Calculated properties

At the GGA-PBE level, FeMn3Zn4 [P4/mmm] shows a calculated band gap of 0.00 eV.

At the rev-vdW-DF2 level, a two-dimensional crystal of ordered SnSe0.5S0.5 (using the Ge2SeS cell parameters) shows a calculated band gap of 0.96 eV.

According to HSE06 hybrid DFT, NaAlNBr [R3m] (at 3 GPa) has a calculated band gap of 0.35 eV.

According to r2SCAN+D3(BJ), WMo2 [C2/m] (+5.4% shear strain between [010] and [001]) has a calculated band gap of 0.00 eV.

At the HSE06 hybrid DFT level, ordered ZnS0.5Se0.5 [P3m1] (biaxially strained by -1% in the (0001) plane) shows a calculated band gap of 2.54 eV.

At the PBE+rVV10L level, Hf4PtZn [C2/m] shows a calculated band gap of 0.00 eV.

According to HSEsol, Tl2MgZnH6 [Fm-3m] (+2.4% biaxial strain in the (110) plane, other dimensions held) (remark: doubtful: the step to a band edge, which was taken from another method's bands, may not hold here) has a calculated band gap of 1.50 eV.

According to r2SCAN+rVV10, Ti2SiCN2 [P3m1] has a calculated band gap of 0.00 eV.

According to GGA-PBE, PbZnTe2 [P3m1] has a calculated band gap of 0.60 eV.

At the r2SCAN meta-GGA level, YSc4N5 [C2/m] shows a calculated band gap of 0.40 eV.

According to PBE0@PBE, CdP2 [I4122] (shear strain of +3% between the [110] and [001] directions) has a calculated band gap of 1.95 eV. Experiment gives unstrained CdP2 (phase not stated) a band gap of 1.93 eV (approximate).

According to PBE0@PBE, a sheet of Bi2Te3 (+1% biaxial strain in its plane) has a calculated band gap of 1.92 eV.